At the PBE0-D3(BJ)/SMD//B3LYP-D4 level, Ge–H cleavage of Ge(OH)3-H by F⁻ (in water) (3 further explicit waters, etchant at 1 mol/L, associative path) (remark: this method missed its lab check; ωB97M-V's barriers for Ge and SiGe are far above those from measured etch rates) shows a Gibbs energy of activation at 25 °C taken as the largest increase from the reactants or any preceding minimum of 136.0 kJ mol⁻¹ and a decadic logarithm of the Eyring–Polanyi rate per bond in s⁻¹ at 25 °C with etchant at 1 mol dm⁻³ of -11.0.
At the transition-state theory on ωB97M(2)//PBE0-D3(BJ) level, the gas-phase reaction TiCp(NMe2)3 + H2 → TiH(NMe2)3 + CpH (remark: not checked against measurements) shows a log10 of the rate per molecule in s⁻¹ at a co-reactant partial pressure of 100 Pa and 200 °C of -19.0, a log10 of the rate per molecule in s⁻¹ at a co-reactant partial pressure of 100 Pa and 300 °C of -15.0 and a log10 of the rate per molecule in s⁻¹ at a co-reactant partial pressure of 100 Pa and 400 °C of -12.2.
At the DFT-LDA level, a 5-layer stack of MoS2 in AbA BcB AbA BcB CbC stacking (sites lettered from the bottom, anions in capitals) (remark: not checked against measurements) shows an E_VBM − E_vac (top side) of -5.451 eV and a CBM energy referenced to the top-surface vacuum level of -4.638 eV.
According to HISS, Co on Si's site in 4H-SiC (P63mc) (on the hexagonal site of Si, net spin 1 μB at charge 0 and 2 μB at charge -1, in a metastable form at charge -1) (remark: this method missed its lab check) has an acceptor ionization energy (0/-) of 1.37 eV and a (0/-) defect level below the bottom of the conduction band of 2.31 eV.
At the r2SCAN meta-GGA level, an O atom (of a hydroxyl; neighbours Ga at 1.93 Å (which has 4 O), In at 2.13 Å (5 O); H at 1.000 Å; 1.0 Å from the defect) at interstitial H (charge -1; as a hydroxyl; nearest metals Ga at 2.4 Å, In at 2.5 Å, Zn at 2.7 Å, In at 2.9 Å and In at 3.0 Å) in amorphous InGaZnO4 of low density (4.75 g/cm³) (remark: such values missed their lab check; a learned potential made the glass; metals trap two of the electrons, and in HSE06 such forms are almost never as stable as charge +1) shows a ¹⁷O quadrupolar coupling constant C_Q of -4.14 MHz and an asymmetry ηQ of the quadrupole coupling tensor of 0.63.
At the r2SCAN+rVV10 level, a surface Mo atom (bonded to 2 H and 10 Mo, and to Se of the adsorbate; 0.1 Å above the adsorbate-free surface's top heavy atom) beside reacted H2Se (split into Se (on Mo) and 2 × H (on Mo)) on bare Mo(110) (coverage 0.89 per nm²) (remark: other products may be lower) shows an interatomic distance between bonded Mo and H atoms of 2.01 Å, a smallest bonded Mo–Mo distance of 2.75 Å, a longest Mo–Mo bond length of 3.18 Å and a r(Mo_surf–Se_ads) of 2.85 Å.
According to harmonic transition-state theory on optB88-vdW//rev-vdW-DF2, the reaction TiCpCl3* + Al(CH3)3* → Al(CH3)3Cl* + TiCpCl2* on Al-terminated γ-TiAl(110) (remark: the same calculation in rev-vdW-DF2 missed its lab check on barriers; only an estimate, as no saddle converged) has a log10 of the forward rate constant in s⁻¹ at 200 °C, per site at unit coverages of 7.7, a log10 of the forward rate constant in s⁻¹ at 300 °C, per site at unit coverages of 8.3, a log10 of the forward rate constant in s⁻¹ at 400 °C, per site at unit coverages of 8.7 and a log10 of the reverse rate constant in s⁻¹ at 300 °C, per site at unit coverages of 3.4.
At the r2SCAN-D4//PBE0-D3(BJ) level, the gas-phase reaction CuCp(py) → CuCp + pyridine (py: pyridine) (remark: this method missed its lab check) shows a bond dissociation enthalpy at 298 K of 191.5 kJ mol⁻¹.
At the r2SCAN+rVV10 on rescaled rev-vdW-DF2 geometries level, inward diffusion of H at the Cu(111) surface (the most weakly bound atom of an adsorbed layer of 9.9 H atoms/nm² (5 per cell), with the others left on the surface, from its most stable site on the surface to that up to 2.15 Å deep) (remark: not checked against measurements; the saddle leads to a state with another adatom moved) shows an overall energy barrier without zero-point correction of 0.89 eV.
At the r2SCAN+rVV10 level, a short-circuited Mo(110)/Hf0.5Zr0.5O2(001)/Mo(110) capacitor with a polar Pca2_1 film (8 cation planes thick, ordered alloy, bcc Mo strained to fit the film, abrupt single-domain model, polarization counted from cubic fluorite, with 1/2 O removed for each outermost cation at its top interface, polarized away from the top interface) (remark: not checked against measurements) shows an out-of-plane internal field E_int in the film (positive if parallel to the polarization) of -0.2 MV/cm.
According to transition-state theory on r2SCAN+rVV10, the reaction [C2H5O]* + MoCl5 → Cl* + [C2H5O]MoCl4 at a full inhibitor layer of ethanol (bound by EtOH → C2H5O* + ½ H2; 5.7 per nm²) on clean (0001) surface of ruthenium (1.57 nm² cell, gas at 10 Pa) (remark: not checked against measurements; a lower path may exist; from a constrained structure, not a true saddle; the products lie above the transition state; the top may be a constrained point on the way into the layer; with estimated vibrations) has a base-10 logarithm of the reactive sticking coefficient, 400 °C of 0.0.
According to PBEsol on r2SCAN+rVV10 geometries, an La_Hf + V_O complex at the (010)-plane 180° domain wall in Pca2₁ orthorhombic HfO2 (with the tetragonal pattern kept and the polar layers in register, charge +1, defect at (0, 0, 0) and (-0.25, -0.25, 0.25) of the non-polar parent's cell, 3-fold O site, one defect per 53 Å² of wall) (remark: not checked against measurements; the defect's form is only metastable; uncorrected for its images' field, which can attract the wall) has an absolute value of the defect energy difference between the two domains of 0.407 eV.
According to ωB97M(2)//PBE0-D3(BJ), the gas-phase reaction Ge(OMe)4 + HF → GeF(OMe)3 + MeOH (remark: not checked against measurements) has a ΔH_298K for the reaction of -24.1 kJ mol⁻¹.
According to PBE0-D3(BJ), the gas-phase reaction BiCl2(NHMe) → BiCl2 + NHMe (remark: not checked against measurements) has a bond dissociation enthalpy at 298 K of 201.5 kJ mol⁻¹ and a molar reaction entropy Δ_rS_m at 298 K and 1 bar of 168 J/(mol K).
At the r2SCAN on r2SCAN+rVV10 geometries level, a surface Si atom (bonded to H, Si and Ge, and to Si of the adsorbate; 0.1 Å above the adsorbate-free surface's top heavy atom) beside reacted SiF2 (inserted into a surface Ge-Si bond) on Si0.5Ge0.5(100)-(2×1), with one H on each dimer atom (coverage 0.82 per nm²) (remark: one random arrangement of the alloy; other products may be lower) shows a Si Bader charge (ground state) of 0.75 e and a Bader atomic charge q(Si) in the core-hole final state, hole charge counted of -0.54 e.
According to PBEsol on HSE06 geometries, the Mo_Hf defect in m-hafnium(IV) oxide (charge -3, spin 1/2, about C1 symmetry, nucleus: O with 3 Hf at 2.08 to 2.14 Å, 2.77 Å from the atom with the most spin) (remark: this charge is never the stable one) has an isotropic ¹⁷O hyperfine constant A_iso of -18.0 MHz, an axial component of the ¹⁷O hyperfine tensor, (A∥ − A_iso)/2 of -3.25 MHz, a ¹⁷O NQCC of 1.18 MHz and a site spin magnetisation (Voronoi-cell integration) of 0.030 electrons.
According to RPBE, the (132) twin boundary in TiSi2 with the C54 structure (with a the shortest axis and c the longest) (remark: not checked against measurements) has a W_sep (work of separation) of 2.54 J m⁻².
According to LAK on r2SCAN geometries, an O atom (neighbours Ga at 1.84 Å (which has 4 O), In at 2.02 Å (3 O), In at 2.25 Å (5 O); 4.25 Å from the defect) at interstitial H (charge 0; as a hydroxyl; nearest metals Ga at 2.4 Å, Ga at 2.6 Å, In at 2.7 Å, In at 2.8 Å and Ga at 2.8 Å) in amorphous InGaO_x (In/Ga = 1/1) (remark: a learned potential made the glass; this form is never the stable one in HSE06) has a s-projected atomic spin population (PAW sphere) of 0.005 electrons and a l = 1 projected spin population in the atom's PAW augmentation sphere of 0.052 electrons.
According to HSE06 ΔSCF on r2SCAN geometries, the V_N-H_i complex in GaN (gallium mononitride) (charge 0, atom: Ga with 1 H at 1.67 Å and 3 N at 1.92 to 1.93 Å, 1.7 Å from the defect) (remark: such values missed their lab check, which had only other elements) has a Ga 2p core-level shift (CLS) referenced to the ideal bulk crystal of 0.36 eV.
At the transition-state theory on r2SCAN+rVV10 level, the reaction Si-O + H2O → Si-OH + H-O of one molecule with one Si-O bond in non-crystalline Al2SiO5 (at one 1.66 Å bond picked as typical, with the attacked Si bonded to 4 O, and the leaving O to 1 Si and 2 Al at angles of 106° and 116° to the bond) (remark: not checked against measurements; a learned potential made the glass; other bonds change too; the search is unsure in glasses with a metal; the highest of 2 saddles; rough, as the saddle's unstable mode wasn't resolved; the attacked bond doesn't fully break; a higher saddle may lie on the way; no tunnelling or back reaction) shows a decadic logarithm of the rate in s⁻¹, normalised per bond, with the dissolved molecules in equilibrium with 1 bar of gas at 400 °C of -4.6 and a decadic logarithm of the rate in s⁻¹, normalised per bond, with the dissolved molecules in equilibrium with 1 bar of gas at 900 °C of -0.5.
At the r2SCAN+rVV10 level, one N2 molecule in amorphous silicon oxycarbide with 9% C and no H (modelled as Si42C10O64) (at one cell's lowest site, centred 3.22 Å from the nearest atom of the undisturbed glass, closest contact N to O 3.04 Å, at rest) (remark: the glass is a bond-switching model; for the intact gas, which may also react with the glass) shows a maximum guest harmonic frequency in the frozen-host approximation of 2500 cm-1, a 2nd highest harmonic frequency from the guest-only partial Hessian of 120 cm-1, a 3rd highest harmonic normal-mode frequency of the gas species with the glass network fixed of 60 cm-1, a 4th largest harmonic wavenumber of the guest species with the host immobilized of 50 cm-1 and a 5th largest harmonic wavenumber of the guest species with the host immobilized of 40 cm-1.
According to transition-state theory on ωB97M-V//r2SCAN+rVV10, tricarbonyl(1,3-cyclohexadiene)ruthenium adsorbed on a full inhibitor layer of butylphosphonic acid (bound by BuPO3H2 + OH* → PC4H10O3* + H2O; 3.4 per nm²) on amorphous SiO2 with 4.1 OH/nm² (1.45 nm² cell) (remark: not checked against measurements; one patch of a glass that a learned potential made; the slab has a lower form; with estimated vibrations) has an Arrhenius desorption activation energy of the intact molecule at 250 °C of 0.61 eV, a decadic logarithm of the molecular desorption rate constant in s⁻¹ at 150 °C of 10.8 and a decadic logarithm of the molecular desorption rate constant in s⁻¹ at 250 °C of 12.2.
At the DFT-LDA level, tetragonal (P42/nmc) HfO2 with Er on 18.8% of the cation sites and compensating vacancies on 4.69% of the O sites (stress-free, one quasi-random Hf26Er6O61 cell) (remark: not checked against measurements; the tetragonal cell is distorted, and is tetragonal only on average; nearer to cubic than to tetragonal) shows a shortest lattice parameter of the pseudocubic cell of 5.052 Å, a length of the middle pseudocubic axis of 5.064 Å and a max(apc, bpc, cpc) of 5.078 Å.
According to r2SCAN meta-GGA, a Ga atom (bonded to 4 O; 3.90 Å from the defect) at interstitial H (charge -1; as H on metal; nearest metals Zn at 1.7 Å, In at 1.8 Å, In at 2.7 Å, Zn at 3.3 Å and In at 3.4 Å) in a-InGaZnO (In:Ga:Zn = 1:3:6) (remark: not checked against measurements; a learned potential made the glass; usually not the lowest form at this charge; without the cell's charged background, about 0.2 eV higher per unit of positive charge; with the core hole its sign may differ) has an initial-state Ga 1s binding energy relative to the average for gallium in the defect-free film of 0.05 eV and an initial-state Ga 1s core-level binding energy shift relative to the same atom in the defect-free structure of -0.07 eV.
At the r2SCAN ΔSCF level, a Ga atom (with a share of the trapped electrons; neighbours O at 1.84, 1.98 and 2.01 Å; nearest metal Zn at 2.45 Å; 1.68 Å from the defect) at an O vacancy (charge 0; the missing O was bonded to 1 In, 1 Ga and 1 Zn; nearest metals Zn at 1.5 Å, Ga at 1.7 Å, In at 2.1 Å, Ga at 2.9 Å and Zn at 3.5 Å) in a-InGaZnO (In:Ga:Zn = 2:1:1) (remark: not checked against measurements; a learned potential made the glass) shows a ΔEB(Ga 2p) with respect to the pristine-film Ga average of -0.19 eV.
At the optB88-vdW//rev-vdW-DF2 level, the reaction OH* → H* + O* on Si-terminated tetragonal MoSi2(112) precovered with 12.1 O per nm² (1.24 nm² cell) (remark: the same calculation in rev-vdW-DF2 missed its lab check on clean surfaces' barriers; the layer has a lower arrangement that the search missed; the barrier may be too high, as the path starts above the reactants' lowest state; the surface itself rearranges; may include a further rebuilding of the surface) shows a change in apparent activation energy relative to the clean surface, both measured from the gas phase of 0.14 eV.
According to ωB97M-V//ωB97X-D3(BJ), the process TiF3(NH2)(g) + e⁻ → TiF2(NH2)(g) + F⁺(g) + 2e⁻ (remark: not checked against measurements) has a thermodynamic threshold energy at 0 K of 23.07 eV.
According to r2SCAN-D4//PBE0-D3(BJ), the gas-phase reaction Al(tBu)3 + HF → Al(tBu)2F + isobutane (remark: not checked against measurements; the reactants first form a complex; the barrier from the reactants' complex may be much higher) has a Δ‡H (one step, 298 K, from separated reactants) of -41.8 kJ mol⁻¹.
At the ωB97M(2) with measured sublimation enthalpies level, the reaction of TaF5 vapor with 5 equiv of AlI3 gas yielding solid tantalum, 5 equiv of AlFI2 gas and 5/2 equiv of I2 gas (remark: the same calculation in ωB97M-V missed its lab check) shows a change in enthalpy on reaction, ΔH, at 298 K of 4.20 eV.
According to DFT-LDA, Sc/P co-substituted Pca2₁ HfO2 (Sc on 9.38% of cation sites, P on 9.38% of cation sites) (stress-free, one quasi-random Hf26Sc3P3O64 cell, single domain, axis 1 the long one and 3 along the polarization as counted from fluorite) (remark: not checked against measurements) has an elastic stiffness coefficient c44 (Voigt notation) of 80 GPa, an elastic stiffness coefficient c55 (Voigt notation) of 69 GPa and an elastic stiffness coefficient c66 (Voigt notation) of 91 GPa.
According to transition-state theory on PBEsol, an individual copper adatom on a two-monolayer pseudomorphic rhodium film on Ir(111) (remark: not checked against measurements; the added element's arrangement is assumed; only a scale, as the barrier is under 3 kT) has a k_hop per path along the easiest direction (T = 250 °C) of 1.4e+11 s⁻¹ and a k_hop per path along the easiest direction (T = 400 °C) of 2.5e+11 s⁻¹.
At the r2SCAN meta-GGA level, slip by 1/3[11-20] on (0001) in WC (tungsten monocarbide) (P-6m2, No. 187) (remark: not checked against measurements) shows an unstable SFE with both in-plane and out-of-plane relaxation of 2961 mJ/m² and a normalised shear displacement at the peak of the γ-line, relaxed laterally and along the normal of 0.32.